Computed values

According to RPBE-D3//r²SCAN+rVV10, AlMe3 adsorbed on dried amorphous SiO2, with strained, exposed Si and 1.4 free OH per nm² (coverage 0.69 per nm², intact) (remark: the same calculation in r2SCAN+rVV10 missed its lab check; partly dissociated, with a bond stretched by over 18%; one small patch, and a learned potential made the glass; counts from the monomer, though the vapour can be largely dimers; the surface is metastable, as it has a lower form; at best metastable, as a reacted form is lower in r2SCAN+rVV10) has an adsorption energy, defined as E(adsorbate/surface) − E(surface) − E(free adsorbate) of -1.22 eV.